Crystal; Symmetry; Case; Theory; Remark; Result
Ge–O bond cleavage in Ge(OH)3-OH by H2O in the aqueous phase; -; 3 further explicit waters, in pure water, associative path; ωB97M-V/SMD//B3LYP-D4; "this method missed its lab check; the change with temperature is unreliable"; "Gibbs energy barrier at 80 °C (largest rise from the reactants or any minimum reached first) 72.1 kJ/mol; log10 of the Eyring rate per bond in s⁻¹ (80 °C, in pure water) 2.2; Gibbs energy barrier at 160 °C (largest rise from the reactants or any minimum reached first) 88.2 kJ/mol; log10 of the Eyring rate per bond in s⁻¹ (160 °C, in pure water) 2.3"
amorphous Si2N2O with 1.7 NH2, 3.4 OH and 3.4 NH per nm²; -; etch step (*N)(*O)2Si(OH) + H2O(g) → (*O)2Si(OH)2 + *NH (H2O breaking the Si-N back bond, with a neighbouring group of the surface as the proton's relay), at the Si that starts bonded to O at 1.62, O at 1.63, O at 1.63 and N at 1.71 Å, whose 1.71 Å bond breaks, 1.18 nm² cell; rev-vdW-DF2//r2SCAN+rVV10; "r2SCAN+rVV10 missed its lab check on barriers; a higher saddle may lie on the way; a lower path may exist; its edge-sharing tetrahedra may be unusually reactive; one patch of a glass that a learned potential made; one site of one small amorphous model; the surface is metastable, as it has a lower form"; "activation barrier (from the adsorbed state) 1.19 eV; transition-state energy (relative to the separated reactants) 0.25 eV; reverse barrier 0.50 eV"
monoclinic ZrO2; P21/c; Ca on Zr's site next to N on O's site, charge +2, spin 1/2, on the O site with 3 Zr at a mean 2.09 Å, about C1 symmetry, nucleus: Zr with 7 O at 2.04 to 2.49 Å, 3.41 Å from the atom with the most spin; r2SCAN on HSE06 geometries; "the isotropic part lacks core polarization; in a test radical the isotropic part was over 25% off the all-electron value"; axial ⁹¹Zr hyperfine coupling b (A∥ = a + 2b) -1.57 MHz
dissociation of adsorbed SiH3Cl into adsorbed SiH2Cl and H on the Si-terminated C54-TiSi2(111) surface precovered with 3.7 N(CH3)2/nm²; -; 1.36 nm² cell; optB88-vdW//rev-vdW-DF2; "the same calculation in rev-vdW-DF2 missed its lab check on clean surfaces' barriers; an adsorbed state may be short-lived; it may split as it lands; no saddle, as the path falls straight to the products"; energy of the proposed path's top above the adsorbed reactant 0.22 eV
the second transition state in the aqueous cleavage of the Si-Ge bond of Si(OH)3-Ge(GeH3)3 (a cluster model of SiGe) by OH⁻; -; "3 further explicit waters, etchant at 1 mol/L, associative path; at this point: Si-Ge breaks"; B3LYP-D4/C-PCM; -; "Si-Ge distance (bond to the leaving group) 2.866 Å; magnitude of the imaginary frequency 70 cm-1"
surface reaction MoO2Br2_ads → MoOBr2_ads + O_ads on Mo(321) with 7.2 × 10¹⁴ cm⁻² of preadsorbed CH3; -; 1.11 nm² cell; RPBE//rev-vdW-DF2; "the layer rearranges into a higher form than its reference, and a lower one may exist; the barrier may be too high, as the path starts above the reactants' lowest state; the search may have missed a lower arrangement of the layer"; activation barrier from the adsorbed reactant 1.10 eV
diamond cubic Si; Fd-3m; Pt on Si's site next to Sb on Si's site, in its lowest form at each charge; HSE06; the spin is unsure; "lowest principal value of the elastic dipole (positive if it expands the crystal) (charge -1, Fermi level at the valence band top) -3.5 eV; middle principal value of the elastic dipole (positive if it expands the crystal) (charge -1, Fermi level at the valence band top) 10.9 eV; highest principal value of the elastic dipole (positive if it expands the crystal) (charge -1, Fermi level at the valence band top) 11.4 eV"
Mg+Hf co-substituted Al0.75Sc0.25N in the zinc blende structure (cation site fractions: Mg 4.17%, Hf 4.17%); -; stress-free, one quasi-random Al32Sc12Hf2Mg2N48 cell; r2SCAN+rVV10; -; "effective coordination number of Hf 4.0; mean bond length of Hf 2.043 Å; effective coordination number of N 3.8; mean bond length of N 1.947 Å"